polar orthorhombic (Pca21) ZrO2 with Sr on 3.12% of the cation sites and compensating vacancies on 1.56% of the O sites, (111) film at -1% biaxial strain, one quasi-random Zr31SrO63 cell, uniform polarization reversal through the tetragonal structure
functional: r2SCAN+rVV10
remark: not checked against measurements
energy barrier for polarization reversal: 44.2 meV per formula unit
reaction energy of polarization switching, E_final − E_initial, without dopant rearrangement: 31.5 meV per formula unit
spontaneous polarisation along c, taken as half the switched charge: 50.3 μC/cm²
out-of-plane spontaneous polarization: 29.7 μC/cm²

O at an interstitial site in amorphous In-Ga oxide (In:Ga = 1:5 at. ratio), at a site where it rests at charge 0 as a peroxide ion, with O bonded to Ga at 2.00 Å, Ga at 2.02 Å, and O bonded to Ga at 1.86 Å, In at 2.52 Å, Fermi level at the conduction band minimum, against ½O2
functional: HISS
remark: a learned potential made the glass; not checked against measurements, and a related check on crystals missed; one site in one model
defect formation energy E^f[X^q] for q = 0: 0.80 eV
defect formation energy E^f[X^q] for q = -2: -2.21 eV

regular network Zn-O bond near the interface of a-InGaZn₄O₇ with an a-Al₂O₃ overlayer, 0.2 Å into the amorphous Al2O3 from interface 1, total charge 0, reaction: Zn-O + H2 → Zn-H + H-O
functional: r2SCAN+rVV10
remark: one path at one site in one model; not checked against measurements
forward energy barrier: 1.63 eV
reverse barrier: 0.37 eV
total-energy change from initial to final state: 1.26 eV

a free-standing (111) film of 5 cation layers cut from polar orthorhombic (Pca21) HfO2, polar axis c, with 1 HF taken up on each face per 45 Å² cell
functional: r2SCAN+rVV10
remark: not checked against measurements
mean length of the bonds from OH to its 2 coordinating metal ions at the positive polar termination: 2.17 angstrom
mean atoms-in-molecules (AIM) charge of OH shared by 2 cations on the positively poled face: -0.69 e

gas-phase ion-pair formation e⁻ + AlCl(OEt) → AlCl⁻ + OEt⁺ (rearranged) + e⁻
functional: r2SCAN-D4//ωB97X-D3(BJ)
remark: not checked against measurements
0 K thermochemical threshold energy: 9.03 eV

silicon substituted for molybdenum at the (103)[010] symmetrical tilt grain boundary in C11b-structured MoSi₂, Γ = 1/0.99 nm⁻² (antisite atoms)
functional: RPBE
remark: not checked against measurements
change in interfacial cohesion per antisite atom from the Rice-Wang thermodynamic model (negative = embrittling), antisite atom relaxed to its most stable site on either fracture surface: -2.93 eV

Pca2₁ ZrO₂ with 3.12% Ca on cation sites, compensated by vacancies on 1.56% of O sites, uniform switching with polar-spacer interchange, (111) film, ε_biax = -2%, one quasirandom Zr₃₁CaO₆₃ cell
functional: GGA-PBEsol
remark: not checked against measurements
energy barrier for polarization reversal: 37.7 meV per formula unit
reaction energy of polarization switching, E_final − E_initial, without dopant rearrangement: 27.9 meV per formula unit
spontaneous polarisation along c, taken as half the switched charge: 51.9 μC/cm²

Langmuir–Hinshelwood reaction O* + H₂O* → 2 OH* on Mo(110)
functional: RPBE//rev-vdW-DF2
remark: not checked against measurements
energy change of the surface reaction, each species adsorbed on its own: -0.06 eV

amorphous SiO₂ with one OH group per six Si atoms (Si₃₆O₇₅H₆ model), reaction Si-O + NH3 → Si-NH2 + H-O of one molecule with one Si-O bond, pre-reaction complex at a representative 1.61 Å Si–O bond, attacked Si coordinated by 4 O, leaving O by 2 Si at 134° to that bond
functional: r2SCAN+rVV10
remark: the glass is a bond-switching model
separation between the Si under attack and the departing O: 1.61 angstrom
d(Si–N) between the attacked atom and the N from the molecule: 5.35 angstrom
distance d(N–H) between the molecule's N and the H being transferred: 1.02 angstrom
r(leaving O···transferred H): 5.25 angstrom

amorphous oxide with a metal composition of In:Ga:Zn = 1:3:2, O atom (neighbours Ga at 1.90 Å (which has 4 O), Ga at 2.04 Å (5 O), Zn at 2.05 Å (4 O); 2.38 Å from the defect) at an O vacancy (charge +2; the missing O was bonded to 2 In, 1 Ga and 1 Zn; nearest metals In at 2.1 Å, Ga at 2.2 Å, Zn at 2.5 Å, Zn at 3.6 Å and In at 3.6 Å)
functional: r2SCAN with a full core hole
remark: such values missed their lab check; a learned potential made the glass
change in oxygen K-edge X-ray absorption onset energy from that of the same atom without the defect: -0.15 eV
shift in the center of gravity of the O K-edge absorption relative to the same atom without the defect: -0.66 eV

the aqueous cleavage of the Si-Ge bond of SiH2(GeH3)-GeH3 (a cluster model of SiGe) by water, 3 further explicit waters, in pure water, associative path
functional: LC-ωPBE-D3(BJ)/SMD//B3LYP-D4
remark: this method missed its lab check; ωB97M-V's barriers for Ge and SiGe are far above those from measured etch rates
activation free energy at 25 °C (largest rise from the reactants or any earlier minimum): 126.6 kJ mol⁻¹
log10 k (Eyring, per bond, k in s⁻¹, 25 °C, pure water): -9.4

(001) face of silicon (2×1 structure, rest of the surface covered with H), band of the bend of SiH bonded to two Si (mixed with the bend of H bonded to two Si; the lower in wavenumber of 2 such; one mode per cell) at the reacting site after the step Cl* + H* → HCl(g) (with both atoms from the first of two neighbouring top atoms that aren't dimerised (SiH-Cl and SiH-H); each site atom also has an outer H), 2.4 nm² per periodic cell
functional: r2SCAN+rVV10
remark: not checked against measurements; this method's intensities are noisy on Si and Ge, and weak ones by twofold or more; the product may have lower forms
infrared band strength per cell for out-of-plane polarisation: 0.0 km/mol

gallium zinc oxide (amorphous, 5 Ga per 1 Zn), O atom (neighbours Ga at 1.87 Å (which has 4 O), Ga at 1.90 Å (3 O), Zn at 2.05 Å (4 O), Zn at 2.23 Å (5 O); 3.41 Å from the defect) at an O vacancy (charge +1; the missing O was bonded to 3 Ga; nearest metals Ga at 2.0 Å, Ga at 2.4 Å, Ga at 2.5 Å, Ga at 3.1 Å and Zn at 3.5 Å)
functional: r2SCAN meta-GGA
remark: not checked against measurements; a learned potential made the glass; this form is never the stable one in HSE06
¹⁷O Fermi contact term: -87.0 MHz
principal ¹⁷O hyperfine coupling constant of smallest magnitude: -76.0 MHz
principal value of A(¹⁷O) with the second-largest magnitude: -77.0 MHz
largest-magnitude ¹⁷O A-tensor principal component: -108 MHz

AlN(0001), with NH2 on three in four of the top Al atoms and NH3 on the rest, carrying the product of N-H* + Mo(NtBu)2(NMe2)2 → N-Mo(NtBu)2(NMe2)* + HNMe2, reaction Mo(NtBu)2(NMe2)* + H2 → MoH(NtBu)2* + HNMe2, in-plane cell area 1.00 nm², pressure of the gas 10 Pa
functional: transition-state theory on optB88-vdW//r2SCAN+rVV10
remark: not checked against measurements; the polar slab has an unscreened field; the precursor's own reaction is doubtful; the reference surface relaxed to a lower form
base-10 logarithm of the reverse rate coefficient in s⁻¹ at 250 °C: 0.0
Arrhenius activation energy for desorption of the gaseous product at 250 °C: 0.47 eV
common logarithm of k_des in s⁻¹ for the volatile product at 250 °C: 11.4
log10 of the probability of reaction per gas-surface collision at 250 °C: -19.1

amorphous InGaZnO₄ generated with a cooling rate of 3 K/ps, O atom (of a hydroxyl; neighbours In at 2.11 Å (which has 6 O), In at 2.14 Å (6 O); H at 0.980 Å; 0.98 Å from the defect) at interstitial H (charge +1; as a hydroxyl; nearest metals In at 2.6 Å, Zn at 2.6 Å, In at 2.6 Å, Ga at 2.7 Å and Zn at 2.9 Å)
functional: r2SCAN meta-GGA
remark: such values missed their lab check; a learned potential made the glass; includes a lasting rearrangement of the glass; the sign means little, as η is near 1
C_Q (e²qQ/h) of ¹⁷O: 6.59 MHz
quadrupolar asymmetry parameter ηQ: 0.76

polar orthorhombic (Pca21) ZrO2 with N on 1.56% of the anion sites and F on 1.56% of the anion sites, Zr₃₂O₆₂NF cell at its equilibrium lattice parameters
functional: HSE06 hybrid DFT
remark: not checked against measurements
direction-averaged optical permittivity: 4.70